{"compound": "Hf₂ZrC₂N", "space_group": "P3m1, No. 156", "system": "(112̄0) slab, slab thickness = 6.5 Å", "method": "HSE06", "theoretical bandgap [eV]": 0.00}
{"compound": "Ba2SnBi2", "space_group": "Immm", "method": "PBEsol", "density of states N(E) averaged over approximately EF ± 0.2 eV [states/eV per atom]": 0.517}
{"compound": "SrMgAu2Zn2", "space_group": "P-3m1", "method": "PET-OMAD-S (machine-learned potential)", "single-crystal elastic constant C44 [GPa]": 21.94, "νH": 0.312, "speed of sound (longitudinal, polycrystalline) [km s⁻¹]": 3.392, "polycrystalline shear wave velocity [km s⁻¹]": 1.774, "θD from elastic constants [K]": 215.9}
{"compound": "TiTa2Fe3", "space_group": "P4/mmm", "method": "r2SCAN", "remark": "doubtful", "density of states N(E) averaged over approximately EF ± 0.4 eV [states/eV per atom]": 0.663, "spin polarisation in the vicinity of the Fermi level [%]": 39.24, "maximum site-projected spin moment [μB]": 1.508}